We ran r2SCAN meta-GGA on monoclinic Ga3AlN2AsP [Cm] (remark: doubtful: it includes the strain energy of another functional's geometry) and found that its energy of mixing from Ga3AlN2P2 and Ga3AlN2As2 in the Cmm2 structure is 4.456 meV/atom.